Formula & Space group & Case & Functional & Remark & Result \\
\hline
bare InP(110) following iodine adsorption, 10.9 × 10¹⁴ cm⁻² I added & - & removal of one surface atom as InI(g), surface area of 1.47 nm² per cell & r²SCAN+rVV10 & not checked against measurements; a rebuilt layer, which a real surface needn't reach; an upper bound & removal energy at the easiest site found, with any ligands taken from the surface 2.40 eV \\
thermal Rh ALD on a Rh(211) surface with MeCpRh(CHD) as precursor and NH$_{3}$ as co-reactant & - & doses: 10 Pa for 2 s then 100 Pa for 10 s, with 5 s purges, chd: 1,3-cyclohexadiene & a mean-field microkinetic model on rev-vdW-DF2 (worse than guessing on published processes) & this model missed its lab check; every site acts as a step edge in the model; the precursor already loosens a ligand as it lands; the model has no sink for the precursor's carbon, so any that stays limits growth; by-products leave only because the model's crowding weakens their binding; unlimited, CVD-like growth from an endless supply of gas, with solid C favoured; not yet steady & net per-cycle Rh growth at 200 °C 1.1 atoms/nm² \\
interstitial O atom close to the interface between SiO$_{2}$ and 4H-SiC(11-20) & - & 7.4 Å into the 4H-SiC from interface 2, bonded to 1 C + 1 Si at charge 0, bonded to 4 Si at charge -2, Fermi level at the VBM of 4H-SiC, against O2 molecules & DFT (r2SCAN) & one site in one model; not checked against measurements & formation energy (q = 0) 0.96 eV; formation energy (q = -1) 3.98 eV; formation energy (q = -2) 5.25 eV \\
zirconium(IV) silicate & I4$_{1}$/amd & interstitial arsenic (As$_\text{i}$) & hybrid DFT (HSE06) & - & nearest-neighbour As–O distance, charge state +5 1.64 Å; nearest-neighbour As–O distance, charge state +1 1.95 Å; nearest-neighbour As–O distance, charge state -1 2.01 Å; nearest-neighbour As–Si distance, charge state -3 2.22 Å \\